Computed values

When thenardite (Na2SO4) (Fddd) (ε_biax = +1.5% in the (001) plane) is calculated with DFT (r2SCAN), the strain-induced change in total energy is 1.372 meV/atom and the ⟨σ∥⟩ (tension positive) is 1.423 GPa.